DFT results

Formula  Space group  Theory  Result
BaPdZn  P-6m2  r²SCAN  number of 5p electrons per barium atom in filled states 6.0; DOS-weighted average of E − EF over occupied Ba 5p states -14.00 eV; number of 4d electrons per palladium atom in filled states 9.7; DOS-weighted average of E − EF over occupied Pd 4d states -2.91 eV; number of 3d electrons per zinc atom in filled states 10; DOS-weighted average of E − EF over occupied Zn 3d states -7.49 eV
monoclinic Hf2Zr3TiN6  No. 12  r²SCAN  number of 2p electrons per nitrogen atom in filled states 4.2; DOS-weighted average of E − EF over occupied N 2p states -5.50 eV